DFT results

crystal & symmetry & system & method & remark & result \\
\hline
cubic ordered NaI$_{0.75}$Cl$_{0.25}$ & #221 & - & PBEsol & - & harmonic average of the effective mass of holes over crystal directions 0.803 m_0; Voigt–Reuss–Hill shear modulus 9.81 GPa; modulus of elasticity (Hill average) 24.92 GPa; isotropic Poisson ratio (VRH) 0.271; polycrystalline longitudinal elastic wave velocity v$_l$ 3.012 km/s; transverse acoustic velocity v$_T$ in polycrystalline form 1.689 km/s \\
tetragonal AlB$_2$N$_3$ & #119 & (001) plane strained biaxially by +1.6% & PBEsol & - & harmonic average of the effective mass of holes over crystal directions 0.809 m_0; Voigt–Reuss–Hill shear modulus 217.0 GPa; modulus of elasticity (Hill average) 516.5 GPa; C$_{11}$ 608.6 GPa; C$_{12}$ 37.05 GPa \\
Rb2Sb2Al2O7 & P-3m1 & - & r2SCAN+rVV10 & - & harmonic average of the effective mass of holes over crystal directions 3.865 m_0 \\
orthorhombic HAlO$_2$ & #31 & (001) plane strained biaxially by +1.5% & PBE+D3(BJ) & doubtful & harmonic average of the effective mass of holes over crystal directions 1.117 m_0 \\
GaAl3N4 & I-42m & -1.5% biaxial strain in the (100) plane & GLLB-SC & doubtful & harmonic average of the effective mass of holes over crystal directions 0.809 m_0 \\
orthorhombic ordered Sn$_{0.5}$Ge$_{0.5}$O$_2$ & #65 & - & PBEsol & - & harmonic average of the effective mass of holes over crystal directions 1.339 m_0 \\
cristobalite-like BPO$_4$ & - & (001)-plane biaxial strain: +1.5%, cell clamped out of plane & PBEsol & doubtful & harmonic average of the effective mass of holes over crystal directions 3.693 m_0 \\
rhombohedral CaCdC$_2$O$_6$ & #148 & - & r2SCAN & - & harmonic average of the effective mass of holes over crystal directions 2.012 m_0 \\